DFT results

r2SCAN+rVV10 predicts that a vacuum-separated ZrO2 (100) slab containing 6 cation planes and constructed from the non-centrosymmetric orthorhombic structure (space group Pca2_1) (polar along c, 1×2 lateral cell, bare faces, Ta–N co-doping (1 Ta for Zr, 1 N for O) per 51 Å², at the first subsurface cation layer) (remark: this method missed its lab check; the doped film is only metastable; the doped film is only metastable with the dopants in the middle) has a segregation energy from the film center, negative if favorable of -0.152 eV per Ta.